DFT results

crystal  system  theory  remark  ¹⁷O quadrupole coupling C_Q (eQV_zz/h) [MHz]
amorphous form of InGaZnO4  O atom (bonded to 2 Ga and 2 Zn; 2.75 Å from the defect) at interstitial H (charge -1; as H on metal; nearest metals Zn at 1.7 Å, Zn at 1.8 Å, Ga at 3.0 Å, Ga at 3.0 Å and Zn at 3.2 Å)  LAK on r2SCAN geometries  such values missed their lab check; a learned potential made the glass; usually not the lowest form at this charge  1.74
amorphous In-Ga-Zn oxide (In:Ga:Zn = 2:2:1)  O atom (bonded to 1 In, 1 Ga and 1 Zn; to 1 In, 2 Ga and 1 Zn without the defect; 4.00 Å from the defect) at interstitial H (charge -1; as a hydroxyl; nearest metals Ga at 2.4 Å, In at 2.6 Å, In at 2.7 Å, In at 3.2 Å and In at 3.2 Å)  HSE06 on r2SCAN geometries  such values missed their lab check; a learned potential made the glass; metals trap two of the electrons, and in HSE06 such forms are almost never as stable as charge +1; includes a lasting rearrangement of the glass  -4.44